Formula, Space group, Case, Method, Remark, Result, measured
SiGe, Cmc21, -, GFN1-xTB (tight binding), -, computed band gap 0.46 eV, "Si0.5Ge0.5 (alloy, amorphous): optical gap = 1.45 eV (film, hydrogenated a-Si,Ge:H, about 50 at.% Ge, glow discharge, Tauc plot)"
Ta2Si, I4/mcm, -, DFT-PBE, -, lattice constant a 6.193 Å; lattice constant c 5.083 Å; density 13.29 g/cm³; mean distance to the nearest neighbour 2.609 Å; shortest distance between two atoms 2.542 Å, "a = 6.157 Å (tetragonal), density = 13.5 g/cm³ (C16, calculated from lattice constants)"
tellurobismuthite (bismuth(III) telluride), -, -, HSE06@PBE, -, computed band gap 0.76 eV, band gap = 0.15 eV (300 K)
rhombohedral Ga5AlAs6, R3, "neutral Al-on-As antisite defect (Al_As) (site 3 of 4), 48-atom host supercell", HSE06+D3(BJ), doubtful, net spin moment of the cell 2 μB, -
tetragonal ordered Mg0.5Hg0.5S, P4/mmm, "(110)-oriented surface, slab thickness = 8.1 Å", DFT-r2SCAN, doubtful, density of states within about 0.2 eV of the Fermi level 0.102 states/eV per atom, -
trigonal lanthanum yttriate, P-3m1, -, DFT-PBEsol, -, lattice constant a 3.780 Å; lattice constant c 11.84 Å, -
hexagonal germanium oxide, -, "(0001)-oriented surface, slab thickness = 5.6 Å", DFT-r2SCAN, doubtful: it includes the strain energy of another functional's geometry, surface energy 2.04 J/m2, -
rock-salt NaCl, Fm-3m, "S substituting for Cl, 1 in 27", DFT-PBEsol, -, lattice constant a 5.616 Å; mean distance from the doped site to its 6 nearest neighbours 2.842 Å; change in volume per atom 0.291 %, -
rhombohedral MgZrN2, R-3m, -, DFT-PBE, -, lattice constant a 3.220 Å; lattice constant c 15.43 Å, -
distorted 1T-niobium(IV) telluride, -, "In substituting for Nb (In_Nb) (site 1 of 2), 1 out of 9", PBE+D3(BJ), -, density of states within about 0.4 eV of the Fermi level 0.458 states/eV per atom, -
NbCoCu, Imma, "Mn substituting for Nb, 25% Mn", DFT-r2SCAN, -, density of states within about 0.4 eV of the Fermi level 0.864 states/eV per atom; spin polarisation near the Fermi level -2.06 %; net spin moment of the cell 8.859 μB; largest spin moment on one atom 3.634 μB, -
In2PAs, R3m, "(11-20) surface, 4.3 Å film", DFT-PBE, -, ionization energy 5.25 eV, -